{"formula": "surface reaction cyclo[CCCH2CH2CCHCH2CH2](ads) → cyclo[CCCH2CH2CCCH2CH2](ads) + H(ads) on Ir(100)", "xc": "harmonic transition-state theory on optB88-vdW//rev-vdW-DF2", "remark": "the same calculation in rev-vdW-DF2 missed its lab check on barriers", "log10 of the forward rate constant in s⁻¹ (200 °C)": 12.1, "log10 of the forward rate constant in s⁻¹ (300 °C)": 12.2, "log10 of the forward rate constant in s⁻¹ (400 °C)": 12.4, "log10 of the backward rate constant in s⁻¹ (300 °C, per site at unit coverages)": 6.9}
{"formula": "the reaction Rh(CH2CHCH2)3* → Rh(CH2CHCH2)2(CH2CHCH)* + H* on Rh(111) precovered with 3.8 NH per nm²", "case": "1.57 nm² cell", "xc": "harmonic transition-state theory on r2SCAN+rVV10//rev-vdW-DF2", "remark": "the same calculation in rev-vdW-DF2 missed its lab check on clean surfaces' barriers; the slab's lower magnetic state isn't used; may be too fast, as any rise to the separated fragments isn't counted", "log10 of the forward rate constant in s⁻¹ (200 °C)": 3.6, "log10 of the forward rate constant in s⁻¹ (300 °C)": 5.4, "log10 of the forward rate constant in s⁻¹ (400 °C)": 6.6}
{"formula": "SiBr2I2_ads → SiBrI2_ads + Br_ads on silicon-terminated Mo5Si3(110)", "xc": "harmonic transition-state theory on RPBE//rev-vdW-DF2", "remark": "a much lower path may exist; DFT didn't follow the whole path", "log10 of the forward rate constant in s⁻¹ (200 °C)": 1.8, "log10 of the forward rate constant in s⁻¹ (300 °C)": 3.8, "log10 of the forward rate constant in s⁻¹ (400 °C)": 5.2, "log10 of the backward rate constant in s⁻¹ (300 °C, per site at unit coverages)": 1.7, "log10 of the reaction probability per collision from the gas (300 °C)": -9.1}
{"formula": "WOF4(ads) → WF4(ads) + O(ads) on WSi2(112) (tetragonal, Si termination, H precoverage 7.2 nm⁻²)", "case": "1.24 nm² surface supercell", "xc": "harmonic transition-state theory on RPBE//rev-vdW-DF2", "remark": "DFT didn't follow the whole path; may be too fast, as any rise to the separated fragments isn't counted", "log10 of the forward rate constant in s⁻¹ (200 °C)": -8.7, "log10 of the forward rate constant in s⁻¹ (300 °C)": -5.2, "log10 of the forward rate constant in s⁻¹ (400 °C)": -2.8, "log10 of the reaction probability per collision from the gas (300 °C, if the layer doesn't block it)": -22.5}
{"formula": "reaction NiCp(NO)* → Ni(cyclo[CCHCHCHCH])(NO)* + H* on Al/Ni-terminated NiAl(110) precovered with 4.3 C2H5 per nm²", "case": "0.94 nm² surface supercell", "xc": "harmonic transition-state theory on RPBE//rev-vdW-DF2", "remark": "the layer rearranges into a higher form than its reference, and a lower one may exist; the barrier may be too high, as the path starts above the reactants' lowest state; may be too fast, as any rise to the separated fragments isn't counted; the reactant is unbound in this method, so this means little", "log10 of the forward rate constant in s⁻¹ (200 °C)": -7.6, "log10 of the forward rate constant in s⁻¹ (300 °C)": -4.0, "log10 of the forward rate constant in s⁻¹ (400 °C)": -1.5}
{"formula": "reaction Ti(N(CH3)2)4* → Ti(CH3NCH2)(N(CH3)2)3* + H* on Si/Ti-terminated Ti5Si3(0001)", "xc": "harmonic transition-state theory on r2SCAN+rVV10//rev-vdW-DF2", "remark": "the same calculation in rev-vdW-DF2 missed its lab check on barriers; run without spin, with rev-vdW-DF2's change with spin added; the program warned about an electronic state", "log10 of the forward rate constant in s⁻¹ (200 °C)": 6.4, "log10 of the forward rate constant in s⁻¹ (300 °C)": 7.3, "log10 of the forward rate constant in s⁻¹ (400 °C)": 8.0, "log10 of the backward rate constant in s⁻¹ (300 °C, per site at unit coverages)": -3.4, "log10 of the reaction probability per collision from the gas (300 °C)": 0.0}
{"formula": "the reaction HCOOH* → CHOH* + O* on Mo(321) precovered with 3.0 (CH3)3CN per nm²", "case": "1.67 nm² cell", "xc": "harmonic transition-state theory on r2SCAN+rVV10//rev-vdW-DF2", "remark": "the same calculation in rev-vdW-DF2 missed its lab check on clean surfaces' barriers; the layer rearranges into a lower form than its reference; the layer has a lower arrangement that the search missed; counts from the reactant's rearranged layer; the search may have missed a lower arrangement of the layer", "log10 of the forward rate constant in s⁻¹ (200 °C)": 10.3, "log10 of the forward rate constant in s⁻¹ (300 °C)": 10.8, "log10 of the forward rate constant in s⁻¹ (400 °C)": 11.2, "log10 of the backward rate constant in s⁻¹ (300 °C, per site at unit coverages)": -1.4}
{"formula": "reaction H2* → 2 H* on Ni-terminated δ-Ni2Si(100) (axes b < a < c) precovered with 11.5 H per nm²", "case": "1.05 nm² surface supercell", "xc": "harmonic transition-state theory on rev-vdW-DF2", "remark": "this method missed its lab check on clean surfaces' barriers", "log10 of the forward rate constant in s⁻¹ (200 °C)": 8.2, "log10 of the forward rate constant in s⁻¹ (300 °C)": 9.0, "log10 of the forward rate constant in s⁻¹ (400 °C)": 9.5, "log10 of the backward rate constant in s⁻¹ (300 °C, per site at unit coverages)": 13.1, "log10 of the reaction probability per collision from the gas (300 °C, if the layer doesn't block it)": -3.9}
{"formula": "reaction Si2H6* → SiH3SiH2* + H* on Si-terminated NbSi2(10-12) precovered with 3.9 N(CH3)2 per nm²", "case": "1.53 nm² surface supercell", "xc": "harmonic transition-state theory on optB88-vdW//rev-vdW-DF2", "remark": "the same calculation in rev-vdW-DF2 missed its lab check on clean surfaces' barriers; the layer rearranges into a higher form than its reference, and a lower one may exist; an adsorbed state may be short-lived", "log10 of the forward rate constant in s⁻¹ (200 °C)": 13.0, "log10 of the forward rate constant in s⁻¹ (300 °C)": 13.0, "log10 of the forward rate constant in s⁻¹ (400 °C)": 13.0}
{"formula": "reaction Ru(CH2CHCHCH2)(PhEt)* → Ru(PhEt)* + CH2CHCHCH2* on Ru(0001) precovered with 7.5 H per nm²", "case": "1.59 nm² cell, PhEt: ethylbenzene", "xc": "harmonic transition-state theory on rev-vdW-DF2", "remark": "this method missed its lab check on clean surfaces' barriers; a bond is so stretched that an adsorbate may be little more than its pieces; the barrier may be far too high, as the path may not begin at the reactant's lowest pose; DFT didn't follow the whole path; may be too fast, as any rise to the separated fragments isn't counted", "log10 of the forward rate constant in s⁻¹ (200 °C)": 0.7, "log10 of the forward rate constant in s⁻¹ (300 °C)": 2.7, "log10 of the forward rate constant in s⁻¹ (400 °C)": 4.1}
{"formula": "reaction NH* → H* + N* on Al/Cu-terminated θ-CuAl2(101)", "xc": "harmonic transition-state theory on optB88-vdW//rev-vdW-DF2", "remark": "the same calculation in rev-vdW-DF2 missed its lab check on barriers", "log10 of the forward rate constant in s⁻¹ (200 °C)": 1.3, "log10 of the forward rate constant in s⁻¹ (300 °C)": 3.4, "log10 of the forward rate constant in s⁻¹ (400 °C)": 4.9}
{"formula": "reaction SiH3CH3* → CH3* + SiH3* on Ru/Si-terminated CsCl-type RuSi(110) precovered with 7.2 Cl per nm²", "case": "0.97 nm² surface supercell", "xc": "harmonic transition-state theory on rev-vdW-DF2", "remark": "this method missed its lab check on clean surfaces' barriers; the layer rearranges into a higher form than its reference, and a lower one may exist; the barrier may be too high, as the path starts above the reactants' lowest state; the surface itself rearranges", "log10 of the forward rate constant in s⁻¹ (200 °C)": -3.3, "log10 of the forward rate constant in s⁻¹ (300 °C)": -0.5, "log10 of the forward rate constant in s⁻¹ (400 °C)": 1.4}
{"formula": "reaction Sc(Me-amd)3* → Sc(CH3NC(CH3)NCH2)(Me-amd)2* + H* on Al/Sc-terminated Al3Sc(111) precovered with 3.4 C2H5 per nm²", "case": "2.03 nm² cell, Me-amd: N,N'-dimethylacetamidinate", "xc": "harmonic transition-state theory on r2SCAN+rVV10//rev-vdW-DF2", "remark": "the same calculation in rev-vdW-DF2 missed its lab check on clean surfaces' barriers; may be too fast, as any rise to the separated fragments isn't counted", "log10 of the forward rate constant in s⁻¹ (200 °C)": 3.2, "log10 of the forward rate constant in s⁻¹ (300 °C)": 4.9, "log10 of the forward rate constant in s⁻¹ (400 °C)": 6.0, "log10 of the reaction probability per collision from the gas (300 °C, if the layer doesn't block it)": -6.6}
{"formula": "elementary step *Zn(C2H5) + *PtF6 → *Zn(C2H5)F + *PtF5 on the Pt(111) surface", "xc": "harmonic transition-state theory on r2SCAN+rVV10//rev-vdW-DF2", "remark": "the same calculation in rev-vdW-DF2 missed its lab check on barriers; the path may rise further; a lower minimum lies just before the saddle; only an estimate, as no saddle converged; further bonds break past the saddle", "log10 of the forward rate constant in s⁻¹ (200 °C, per site at unit coverages)": 13.0, "log10 of the forward rate constant in s⁻¹ (300 °C, per site at unit coverages)": 13.1, "log10 of the forward rate constant in s⁻¹ (400 °C, per site at unit coverages)": 13.1}
{"formula": "surface reaction MoO2Br_ads → MoOBr_ads + O_ads on tetragonal MoSi2(110) terminated by both Mo and Si atoms", "xc": "harmonic transition-state theory on r2SCAN+rVV10//rev-vdW-DF2", "remark": "the same calculation in rev-vdW-DF2 missed its lab check on barriers; only an estimate, as no saddle converged", "log10 of the forward rate constant in s⁻¹ (200 °C)": 9.5, "log10 of the forward rate constant in s⁻¹ (300 °C)": 10.0, "log10 of the forward rate constant in s⁻¹ (400 °C)": 10.3, "log10 of the backward rate constant in s⁻¹ (300 °C, per site at unit coverages)": 6.7}
{"formula": "CHC(CH)N* → CHCCH* + N* on Co/Si-terminated CoSi2(110)", "xc": "harmonic transition-state theory on rev-vdW-DF2", "remark": "this method missed its lab check on barriers; the surface itself rearranges", "log10 of the forward rate constant in s⁻¹ (200 °C)": -5.5, "log10 of the forward rate constant in s⁻¹ (300 °C)": -2.2, "log10 of the forward rate constant in s⁻¹ (400 °C)": 0.1, "log10 of the backward rate constant in s⁻¹ (300 °C, per site at unit coverages)": 9.4}